We ran r²SCAN on Hf<sub>3</sub>Ta<sub>2</sub>Se<sub>9</sub>Te (space group P3m1) and found that its density of states within about 0.4 eV of the Fermi level is 0.305 states/eV per atom.

When ScPtCuZn (space group F-43m) is calculated with r2SCAN+SOC, the volume is 15.2 Å³ per atom.